hybrid DFT (HSE06) gives a Si dangling bond (two O neighbors and one Si neighbor) near the interface between SiO₂ and Si₀.₇₅Ge₀.₂₅(110) pseudomorphically strained to Si (1.4 Å into the amorphous SiO2 from interface 1, total charge -1, reaction: Si-H → H in one of that atom's back bonds) (remark: one path at one site in one model; the bonds that change differ from those named; this method missed its lab check) an energy of the transition state relative to the neutral passivated site alone and an electron at the conduction edge of Si0.75Ge0.25 of 2.86 eV.